Calculated properties

r²SCAN predicts that lithium orthothiostannate (Li4SnS4) (I4_1/a) has an energy of formation of -1.14 eV per atom.

r²SCAN predicts that Ta2LaO6 (Fm-3m) has an energy of formation of -3.24 eV per atom.

HSE06 predicts that CuCsF6 (R-3) has an energy of formation of -1.35 eV per atom.

r2SCAN+rVV10 gives Cs2GeN2 (C2/m) (no spin) an energy of formation of -0.22 eV per atom.

r²SCAN predicts that Fe3NaN (P4mm) has an energy of formation of 0.28 eV per atom.

optB86b-vdW predicts that thulium hydroxide (Tm(OH)3) (P1) has an energy of formation of -2.04 eV per atom.

r2SCAN+U+rVV10 gives ordered W0.5Mo0.5Cl3 (R32) an energy of formation of -1.16 eV per atom.

PBE gives ZnNa2Si (Cmcm) an energy of formation of -0.05 eV per atom.

r²SCAN gives Ga4Hf5 (P6_3/mcm) an energy of formation of -0.51 eV per atom.

r²SCAN gives Re2AcNaO6 (Cmcm) an energy of formation of -2.18 eV per atom.

PBE predicts that RbGd2AsS2 (P63/mmc) has an energy of formation of -1.71 eV per atom.

r²SCAN gives Bi4Li6Na5 (P-43m) an energy of formation of -0.53 eV per atom.

r2SCAN+rVV10 gives Tl2PbCl4 (I-42d) an energy of formation of -1.30 eV per atom.

r²SCAN predicts that Pb3Sr2 (P4/mbm) has an energy of formation of -0.60 eV per atom.

r²SCAN gives yttrium monosilicide (YSi) (Pnma) an energy of formation of -0.90 eV per atom. Experiment gives YSi (Cmcm) a formation enthalpy of -135 kJ/mol (298 K).

r2SCAN+rVV10 predicts that RbMn2AlO6 (P-31m) has an energy of formation of -2.43 eV per atom.

r²SCAN predicts that NbTiKO5 (P2_1/m) has an energy of formation of -2.97 eV per atom.

r2SCAN+rVV10 gives RbPbSbF6 (Imm2) an energy of formation of -2.60 eV per atom.

r²SCAN gives AlIr2Lu (Fm-3m) an energy of formation of -0.92 eV per atom.

r²SCAN predicts that CrVH2 (R-3m) (treated as non-magnetic) has an energy of formation of 0.00 eV per atom.

r²SCAN predicts that Pt3Pd6RuMn2 (P-3m1) has an energy of formation of -0.26 eV per atom.

r²SCAN predicts that AlBeCo (I4mm) has an energy of formation of -0.32 eV per atom.

r2SCAN+U gives Ba3Mo2O6 (I4/mmm) an energy of formation of -2.48 eV per atom.

r2SCAN+U+rVV10 gives CrPdCl6 (P2/c) an energy of formation of -0.99 eV per atom.